{"formula": "CsKAg2F6", "sg": "I422", "xc": "LDA", "remark": "doubtful", "volume per atom [Å3/atom]": 15.7}
{"formula": "Hf4NiAl", "sg": "P4/mcc", "xc": "GGA-PBEsol", "formation energy [eV/atom]": -0.29}
{"formula": "Th2Tl2Au2SeS5", "sg": "Amm2", "xc": "HSE", "median optical excitation energy [eV]": 5.248}
{"formula": "Ba5RhAu2(010)", "sg": "Pbam", "case": "13.4 Å thin film", "xc": "GGA-PBEsol", "remark": "doubtful: the cells may differ in a second way, such as a distortion that only some of them made, so their differences needn't come from the stated change", "work function [eV]": 2.36}
{"formula": "Sr2PtZn3Ga4", "sg": "P-4m2", "case": "Va_Ga^{0} center (site 1 of 3), 30-atom cell, chemical potentials of the pure elements", "xc": "PET-OMat-S (machine-learned potential)", "formation energy E_f [eV]": 0.94}
{"formula": "Ta4Mo(101)", "sg": "I4/mmm", "case": "9.5 Å thin film", "xc": "rMS-RPBEl", "density of states within about 0.2 eV of the Fermi energy [states/eV per atom]": 1.034}
{"formula": "RuIr2Cu2Al4", "sg": "I-4m2", "xc": "r²SCAN", "formation energy [eV/atom]": -0.06}
{"formula": "CaYAgS3", "sg": "P21/m", "xc": "mBEEF", "remark": "doubtful: it includes the strain energy of another functional's geometry", "formation energy [eV/atom]": -1.75}
{"formula": "Zr3Ti2S10", "sg": "P-1", "xc": "HSE06+D3(BJ)", "computed maximum gap around the Fermi energy [eV]": 1.231, "computed energy gap between occupied and unoccupied states [eV]": 1.231}
{"formula": "MgAuP(11-20)", "sg": "P3m1", "case": "10.3 Å thin film", "xc": "HSE", "remark": "doubtful: this k-mesh is coarse for a metal", "IP [eV]": 5.11}
{"formula": "TaWS2Se2", "case": "2D slab", "xc": "LDA", "remark": "doubtful", "work function [eV]": 5.95}
{"formula": "In4BSb5", "sg": "Cm", "xc": "HSE", "density of states within about 0.4 eV of the Fermi energy [states/eV per atom]": 0.029}
{"formula": "Ca2Mg5Y(100)", "sg": "I4/mmm", "case": "8.0 Å thin film", "xc": "HSE", "work function [eV]": 3.39}
{"formula": "MnPtSe4", "sg": "P2/m", "xc": "r2SCAN+rVV10", "average distance from Se to its 3 nearest neighbors [Å]": 2.511}
{"formula": "La6CoRhC8", "sg": "P-1", "xc": "GGA-PBEsol", "formation energy [eV/atom]": -0.27}
{"formula": "Pd5Cu2Sb", "sg": "Fmmm", "xc": "r2SCAN+SOC", "density of states within about 0.4 eV of the Fermi energy [states/eV per atom]": 0.482}
{"formula": "MgBeSi2P4", "sg": "I-4", "xc": "SCAN", "me* [m_0]": 0.37}
{"formula": "RbLaSe2(11-20)", "sg": "R-3m", "case": "17.6 Å thin film", "xc": "GGA-PBEsol", "electron affinity [eV]": 2.35}
{"formula": "MgCrO4", "sg": "C2/m", "case": "neutral O vacancy (site 2 of 5), 24-atom cell", "xc": "PBEsol+SOC", "total magnetic moment per cell [Bohr magnetons]": 1.998, "highest spin moment of any atom [Bohr magnetons]": 1.810, "maximum absolute local orbital moment [Bohr magnetons]": 0.010}
{"formula": "CsK2I3", "sg": "I4/mmm", "xc": "HSE", "arithmetic mean of the Voigt and Reuss shear moduli [GPa]": 5.01, "isotropic Young's modulus in the Voigt–Reuss–Hill (VRH) scheme [GPa]": 12.87, "elastic modulus C11 [GPa]": 16.11, "elastic modulus C12 [GPa]": 10.11, "elastic modulus C13 [GPa]": 3.39, "elastic modulus C33 [GPa]": 23.07}
{"formula": "Ni3Si4(001)", "sg": "C2/m", "case": "13.5 Å thin film", "xc": "HSE", "computed band-gap energy [eV]": 0.00}
{"formula": "NiAg2Cu4", "sg": "I4mm", "xc": "GGA-PBEsol", "elastic modulus C33 [GPa]": 160.7, "elastic modulus C44 [GPa]": 84.37, "Poisson's ratio (Voigt–Reuss–Hill average)": 0.381, "isotropic aggregate VP [km s⁻¹]": 4.582, "polycrystalline transverse sound velocity [km s⁻¹]": 2.006, "elastic Debye temperature θD [K]": 289.0}
{"formula": "Sc5TiRu6", "sg": "Cmmm", "case": "neutral Ru vacancy (next to 6 Ru, 7 Sc and 1 Ti), 36-atom cell", "xc": "GGA-PBEsol", "density of states within about 0.4 eV of the Fermi energy [states/eV per atom]": 0.781}
{"formula": "Mg2La4HgSn", "sg": "Pmmm", "xc": "OFR2", "remark": "doubtful: the cell isn't fully relaxed", "formation energy [eV/atom]": -0.42}